Calculated properties

At the transition-state theory on optB88-vdW//r2SCAN+rVV10 (no better than guessing on published processes) level, the initial uptake of (ethylcyclopentadienyl)(pyrrolyl)ruthenium with no inhibitor on bare Mo(110) vs. a-SiO2 (4.1 OH/nm²) (gas-phase precursor at a pressure of 10 Pa) (remark: r2SCAN+rVV10 missed its lab check on sticking probabilities; first steps on ideal surfaces, not a film's selectivity; one patch of a glass that a learned potential made; the limits are for a further step that takes 1 s or no time; the slab has a lower form; this approach missed its lab check on selectivity; uptake on Mo(110) may be too high; uptake on SiO2 is rough) shows a lower limit of log10 of the uptake-rate ratio Mo(110)/SiO2 at 250 °C of 0.0 and an upper end of the range of log10(rate on Mo(110) / rate on SiO2) for uptake at 250 °C of 2.4.